the gas-phase ligand exchange Ru(CH2CHCH2)2(cod) + Si2H6 → RuH(CH2CHCH2)(cod) + CH2CHCH2SiH2SiH3 (cod: 1,5-cyclooctadiene) was studied in ωB97M-V//ωB97X-D3(BJ) (remark: not checked against measurements), where its activation enthalpy at 298 K (from separated reactants, singlet path) equals 107.6 kJ/mol. Zn on Sn's site in rutile SnO2 (space group P42/mnm) (charge +1, spin 3/2, about Cs symmetry, nucleus: Sn with 6 O at 2.00 to 2.16 Å, 2.16 Å from the atom with the most spin, mean of 2 alike) was studied in DD-PBE0 on HSE06 geometries (remark: a lower, rearranged state exists; the isotropic part lacks core polarization), where its isotropic ¹¹⁹Sn hyperfine coupling a equals 47.6 MHz and its axial ¹¹⁹Sn hyperfine coupling b (A∥ = a + 2b) equals 2.10 MHz. Within harmonic transition-state theory on optB88-vdW//rev-vdW-DF2, the reaction O2* → 2 O* on Rh(211) precovered with 2.8 CH2CHCH2 per nm² (1.07 nm² cell) (remark: the same calculation in rev-vdW-DF2 missed its lab check on clean surfaces' barriers) is found to have a log10 of the forward rate constant in s⁻¹ (200 °C) of 10.9, a log10 of the forward rate constant in s⁻¹ (300 °C) of 11.3 and a log10 of the forward rate constant in s⁻¹ (400 °C) of 11.6. interface diffusion of S along the Ir(111)‖3C-SiC(111) coincidence interface (Si-terminated 3C-SiC) (4:3 coincidence cell, rotation angle 30°, SiC strained by 1.9% and 1.9%) was studied in DFT (PBEsol) (remark: the same calculation in r2SCAN missed its lab check; an idealized interface), where its segregation energy from its most stable site in bulk Ir (negative if bound) equals -1.03 eV. A C atom (bonded to 3 H and C; one of 4 alike) of intact adsorbed SiH3(NiPr2) on bare W(110) (coverage 0.88 per nm²) was studied in r2SCAN on r2SCAN+rVV10 geometries (remark: partly dissociated, with a bond stretched by over 18%; at best metastable, as a reacted form is lower; the hole is probably overscreened in this small cell), where its Bader charge of C (with the core hole, counting its charge) equals -1.10 e and its adsorbate's gain of Bader electrons with the core hole (which overstates the charge transfer) equals 0.39. An O atom (in CO; bonded to C) of reacted COS (split into CO (on Co) and S (on Co)) on clean Co(0001) (1.19 nm⁻² coverage) was studied in RPBE ΔSCF on r2SCAN+rVV10 geometries (remark: its lab check passed, but had no case like this; other products may be lower), where its core-level O 1s binding energy (from the Fermi level, calibrated to one measured line) equals 530.72 eV. the aqueous conversion of [Zr(C3H6NO3)(OH)3(H2O)] (distorted octahedral, singlet, ligand bound by 1 amine N and 1 carboxyl O, protonated at alcohol O) to [Zr(C3H6NO3)(OH)3(H2O)2] (octahedral, singlet, ligand bound by 1 carboxyl O, protonated at alcohol O) (balanced by liquid water; ligand, in any protonation state: L-serinate) was studied in PBE0-D3(BJ)/SMD//B3LYP-D4 with no outer waters (remark: not checked against measurements), where its standard Gibbs energy change at 25 °C equals 16.2 kJ/mol. Within r2SCAN meta-GGA, an additional S atom in a-TiSi (in one cell, at the highest saddle of the easiest endless path, with nearby atoms Ti 2.26, Si 2.29, Ti 2.33, Ti 2.39, Ti 2.51, Ti 2.83 Å away, without zero-point energy) (remark: not checked against measurements; for H in metallic glasses such barriers are mostly above the measured ones; a learned potential made the glass) is found to have an activation energy of permeation (per atom, from triplet S2 gas) of 0.64 eV. Within HSE06 ΔSCF on r2SCAN geometries, a Ga atom (neighbours O at 1.88, 1.89, 1.99 and 2.23 Å; H at 1.64 Å; nearest metal Zn at 2.93 Å; 1.64 Å from the defect) at an O vacancy with one H 3.7 Å away (charge -1; as H on metal; the missing O was bonded to 1 In, 1 Ga and 1 Zn; the metals nearest to the vacant site are In at 2.2 Å, In at 2.6 Å, Ga at 3.3 Å, Zn at 3.6 Å and Ga at 3.8 Å) in non-crystalline In–Ga–Zn oxide with [In]:[Ga]:[Zn] = 2:1:1 (remark: not checked against measurements; a learned potential made the glass; it may ionize in a larger cell; metals trap two of the electrons, and in HSE06 such forms are almost never as stable as charge +1; includes a lasting rearrangement of the glass; without the cell's charged background, about 0.2 eV higher per unit of positive charge) is found to have a core-level Ga 2p binding-energy shift (relative to its element's mean in the defect-free film) of -0.51 eV. A Zn atom (bonded to 4 O; 3.61 Å from the defect) at interstitial H (charge -1; as H on metal; nearest metals Zn at 1.6 Å, Zn at 1.7 Å, Zn at 2.5 Å, Zn at 3.0 Å and Ga at 3.0 Å) in amorphous Ga-Zn oxide (Ga:Zn = 1:5) was studied in r2SCAN meta-GGA (remark: not checked against measurements; a learned potential made the glass; usually not the lowest form at this charge; includes a lasting rearrangement of the glass; without the cell's charged background, about 0.2 eV higher per unit of positive charge; with the core hole its sign may differ), where its initial-state Zn 1s binding-energy shift (relative to its element's mean in the defect-free film) equals -0.53 eV and its initial-state Zn 1s binding-energy shift (relative to the same atom without the defect) equals -0.63 eV. rock salt-type AlN:Ca,Sn (4.17% Ca, 4.17% Sn, relative to all cations) (zero pressure, one Al44Ca2Sn2N48 SQS) was studied in r2SCAN meta-GGA (remark: the same calculation in r2SCAN+rVV10 missed its lab check), where its energy relative to the wurtzite phase equals 383.2 meV per formula unit. the aqueous cleavage of the Si-Si bond of Si(OH)3-SiH2PH2 (a cluster model of phosphorus-doped silicon) by HF (3 added explicit waters, c(etchant) = 1 mol/L, along the associative path) was studied in LC-ωPBE-D3(BJ)/SMD//B3LYP-D4 (remark: this method missed its lab check), where its Gibbs energy of the product complex relative to the separated reactants (25 °C) equals -95.1 kJ/mol. Within r2SCAN+rVV10, H-terminated Ge(100)-(2×1), one H per dimer atom, after substituting F for 3.1 H per nm² (1.28 nm^2 surface supercell) (remark: from a provisional projection) is found to have a mean ICOHP of the intact back bonds to Ge before the modification (surface Ge bonded to 1 F of the added atoms) of -5.08 eV and a mean ICOHP of the intact back bonds to Ge after the modification (surface Ge bonded to 1 F of the added atoms) of -5.14 eV. Within LAK on r2SCAN geometries, an O atom (bonded to 3 In and 1 Zn at 2.07 to 2.32 Å) in non-crystalline In–Ga–Zn oxide with [In]:[Ga]:[Zn] = 3:1:1 (quenched structure 7, no defects) (remark: such values missed their lab check; a learned potential made the glass) is found to have a quadrupole coupling C_Q of ¹⁷O of 2.27 MHz. Within HSE06 hybrid DFT, near-interface O vacancy in Al2O3/Si(001) (at 1.0 Å from interface 2 into a-Al2O3 (bottom Si(001) face / a-Al2O3), site bonded to 2 Al plus 1 Si) (remark: one site in one model; one charge is only metastable; a lower structure may be missing; this method missed its lab check; includes rebonding) is found to have a vertical level above valence band of Si (charge +2 to +1) of 0.20 eV, a relaxation energy after the vertical transition (charge +2 to +1) of 0.23 eV and a mass-weighted displacement ΔQ between the charge states (+2/+1) of 7.0 amu^½ Å. Within DD-PBE0, H interstitial in amorphous In-Sc-O (In:Sc = 5:1) (mean across sites, EF at CBM, reservoir ½H2) (remark: a learned potential made the glass; not checked against measurements) is found to have a formation energy (charge +1) of -0.55 eV and a formation energy (charge -1, counting only the hydride at -1) of 0.86 eV. Within r2SCAN meta-GGA, an O atom (bonded to 2 In and 2 Zn; 3.21 Å from the defect) at interstitial H (charge -1; as H on metal; nearest metals Zn at 1.7 Å, Zn at 1.8 Å, In at 2.9 Å, Zn at 3.0 Å and Zn at 3.2 Å) in amorphous ternary oxide containing indium and zinc in a mole ratio of 1 to 2 (remark: such values missed their lab check; a learned potential made the glass; usually not the lowest form at this charge) is found to have a quadrupole coupling C_Q of ¹⁷O of 1.21 MHz and a field-gradient asymmetry η of 0.57. Within PBEsol on r2SCAN geometries, Cr dissolved in trigonal W2C (space group P-31m, No. 162) (element-rich limits at μi = μi(pure element) or where a vacancy formation energy reaches zero, other compounds neglected) (remark: not checked against measurements) is found to have an equilibrium activation energy of diffusion as an interstitial, from its most stable site (W-rich) of 5.16 eV and an equilibrium activation energy of diffusion as an interstitial, from its most stable site (C-rich) of 5.26 eV. The reaction O-Ge(OMe)3* + Te(SiMe3)2 → O-Ge(OMe)2(Te(SiMe3))* + SiMe3(OMe) (ligand swap with a co-reactant; following O-H* + Ge(OMe)4 → O-Ge(OMe)3* + MeOH; the grafted Ge is bonded to one O of the surface) on low-cristobalite SiO2(101) carrying 4.9 single (Q³) SiOH groups per 100 Å² (slab area 1.63 nm² per cell) was studied in HSE06-D3(BJ)//r2SCAN+rVV10 (remark: not checked against measurements; a higher saddle may lie on the way), where its activation barrier (from the adsorbed state) equals 1.11 eV, its transition-state energy (relative to the separated reactants) equals 0.12 eV, its reverse barrier (from the adsorbed products) equals 1.82 eV and its overall barrier (largest rise from any state to a later one, desorption included) equals 1.11 eV. Within RPBE, intergranular diffusion of Hf along the Σ5 (210)[001] symmetrical tilt boundary in fcc Cu (remark: the same calculation in r2SCAN missed its lab check) is found to have an activation energy including any defect formation (along [001]) of 1.43 eV, an activation energy including any defect formation (along [1-20]) of 1.71 eV, an activation energy in the easiest direction minus the bulk's of -0.02 eV and an activation energy in the easiest direction minus the bulk's, plus the segregation energy of -0.96 eV. an O vacancy with added NH near the interface of amorphous HfO2 on single-layer WS2 (1.1 Å from interface 1 on the amorphous HfO2 side) was studied in HSE06+D3(BJ) (remark: one site in one model; one charge is only metastable; the glass itself may hold the carrier; the passivant doesn't stay bonded at the defect; this method missed its lab check), where its transition level above valence band of monolayer WS2 (+3/+2) equals -0.72 eV. a Ge dangling bond back-bonded to three Ge atoms near the GeO2/Ge(001) interface (1.5 Å into the Ge from interface 2, total charge 0, reaction: Ge• + HF → Ge-F + H) was studied in HSE06 hybrid DFT (remark: one path at one site in one model; the released atom ends up bonded, not free; not checked against measurements), where its forward barrier equals 1.63 eV, its reverse barrier equals 0.47 eV and its reaction energy (final less initial state) equals 1.16 eV. the aqueous cleavage of the Si-O bond of Si(OH)3-OSO2OH (a cluster model of SiO2 in sulfuric acid) by H2PO4⁻ (3 added explicit waters, c(etchant) = 1 mol/L, along the associative path) was studied in B3LYP-D4/C-PCM (remark: this method missed its lab check), where its Gibbs energy rise at 25 °C (between the two points that set ωB97M-V's barrier) equals 32.6 kJ/mol. He trapped at a vacancy of Al in ScAl (space group Pm-3m) (He next to 8 Sc and 6 Al) was studied in r2SCAN meta-GGA, where its Bader charge of He equals -0.13 e and its Bader volume of He equals 7.0 Å³. Within LAK on r2SCAN geometries, an O atom (bonded to 3 In and 1 Zn at 1.93 to 2.30 Å) in amorphous ternary oxide containing indium and zinc in a mole ratio of 2 to 1 (quenched structure 8, no defects) (remark: such values missed their lab check; a learned potential made the glass) is found to have a quadrupole coupling C_Q of ¹⁷O of -1.52 MHz. Within rev-vdW-DF2, W in place of one Si atom in the top plane of the Si/Ti-terminated Ti5Si3(0001) surface (remark: this method missed its lab check on pure metals; reference state: run without spin, though it may be magnetic) is found to have a segregation energy (from the like site 5.1 Å deep, negative if this site is favored) of -0.16 eV. 2H-WSe2 (P63/mmc) substitutionally doped with chlorine to 6.7×10²⁰ cm⁻³ (2.08% of the selenium sites) (neutral dopants periodically arranged in the layered bulk, cell fixed to the undoped r2SCAN+rVV10 one, spin-orbit interaction omitted) was studied in LAK on r2SCAN+rVV10 geometries (remark: the same calculation in HSE06 missed its lab check), where its optical effective mass along c (undoped host with as many electrons in rigid bands) equals 0.529 m_e and its optical effective mass perpendicular to c (undoped host with as many electrons in rigid bands) equals 0.589 m_e. Within RPBE//rev-vdW-DF2, the surface reaction MoOCl4_ad → MoCl4_ad + O_ad on Si-terminated Mo3Si(110) in the presence of 14.8 coadsorbed H per nm² (cell cross-section 1.35 nm^2) (remark: the saddle has no imaginary mode on a rigid slab; the layer rearranges into a higher form than its reference, and a lower one may exist; the saddle is mainly another motion than the bond's breaking) is found to have an energy of the transition state less that on the clean surface, both relative to the gas of 0.98 eV. Within PBE0-D3(BJ)/SMD//B3LYP-D4, the aqueous etch step in which HF and H3O⁺ together break the Si-O bond of the Ga-silicate cluster Si(OH)3-OGa(OH)2(H2O) (associative reaction path, 1 M etchant as a preformed complex, 3 added explicit waters) (remark: this method missed its lab check; the metal has fewer neighbors than in many solids, so may react far more easily than its film; the metal may hold too few waters; forms with a further bridge, which can be much lower, were left out) is found to have a Gibbs energy barrier at 25 °C (largest rise from the reactants or any minimum reached first) of 50.9 kJ/mol and a log10 of the Eyring rate per bond in s⁻¹ (25 °C, 1 mol/L of preassociated etchant) of 3.9. A substitutional In dopant (In(C)) in diamond (C) (net spin moment: 2 μB for charge +1, 1 μB for charge 0) was studied in DD-r2SCAN (remark: such values missed their lab check), where its relaxation energy (charge +1, from the geometry of charge 0) equals 0.18 eV, its Huang Rhys factor (charge +1, from the geometry of charge 0) equals 2.6, its effective phonon energy (charge +1, along the +1/0 configuration coordinate) equals 67 meV, its relaxation energy (charge 0, from the geometry of charge +1) equals 0.21 eV, its Huang Rhys factor (charge 0, from the geometry of charge +1) equals 2.7 and its effective phonon energy (charge 0, along the +1/0 configuration coordinate) equals 78 meV. near-interface Al_Hf in an a-HfO2/a-Al2O3 stack (interface 2, depth 1.1 Å into a-HfO2, 6 oxygen neighbors) was studied in HSE06 hybrid DFT (remark: one site in one model; includes a wider rearrangement of the stack; involves a charge at which the stack's own anions bond to each other; not converged with the cell's size; this method missed its lab check), where its effective correlation energy U (charge 0) equals -0.13 eV. the cleavage of the Si–N bond in the silicon nitride model cluster Si(NHSiH3)F2-NHSiH3 by aqueous HF2⁻ in the presence of NH4⁺ (associative reaction path, 1 M etchant as a preformed complex, 3 added explicit waters) was studied in ωB97M-V/C-PCM//B3LYP-D4 (remark: this method missed its lab check), where its Gibbs energy of the third intermediate relative to the separated reactants (adduct, 25 °C) equals -28.9 kJ/mol, its Gibbs energy of the fourth intermediate relative to the separated reactants (adduct, 25 °C) equals -24.8 kJ/mol, its Gibbs energy of the fourth transition state relative to the separated reactants (Si-N breaks, 25 °C) equals -10.9 kJ/mol and its Gibbs energy of the product complex relative to the separated reactants (25 °C) equals -43.3 kJ/mol.